DFT results

Q: What does r²SCAN+rVV10 give for a shorted capacitor of tetragonal (P4mm) BaTiO3 (001) between Fe(001) electrodes (16 cation planes thick, ending in TiO2 below and BaO above, bcc Fe strained to fit the film, abrupt single-domain model, polarized away from the top interface, at the interface that the polarization points away from) (remark: not checked against measurements)?
A: The distance between the film's outermost cation plane and the first electrode plane is 2.51 Å, the out-of-plane buckling of the electrode's atomic layer adjacent to the film is 0.54 Å, the areal Bader charge density of the nearer half of the electrode is 1.30 e/nm², the mean magnetic moment in the electrode's first plane is 3.00 μB, the average atoms-in-molecules (AIM) charge q(O) of the film's outermost oxygen is -1.33 e and the largest outward offset of the film's O from its terminal cation layer is 0.31 Å.